DFT results

Within PBEsol, Cu2NpAs2 (P-3m1) is found to have a f-electron excitation energy to the unoccupied bands in the Hubbard-I approximation of 0.7 eV. double perovskite SmBa2SbO6 was studied in PBEsol, where its f-electron excitation energy to the unoccupied bands in the Hubbard-I approximation equals 7.1 eV.